evGW0@r2SCAN run on KHS (potassium bisulfide) [No. 26], P at the S position (P_S) (site 2 of 2), site fraction 1/8 (remark: doubtful) finished: computed widest DOS gap near the Fermi level EF = 4.051 eV